Computed values

scandium beryllium boride ScBeB [#194] / DFT-r2SCAN / energy of formation -0.40 eV/atom